formula; symmetry; system; functional; remark; result
Sc2RuPd; P4/mmm, No. 123; -; r2SCAN meta-GGA; -; lowest optical phonon at the zone centre (negative if imaginary) 129.9 cm⁻¹
delafossite CuInO2; R-3m; +2.4% shear strain between [0001] and [1-100]; WC; -; "energy relative to the unstrained cell 0.345 meV/atom; shear stress 0.328 GPa"
W3MoC4; Amm2, No. 38; -; DFT (PBEsol); without LO-TO splitting; highest zone-center phonon frequency 727 cm⁻¹
AuGeTe4; C2/m; -; DFT (PBEsol); -; "shortest distance from Te to its first shell of neighbours 2.775 Å; longest distance from Te to its first shell of neighbours 3.249 Å"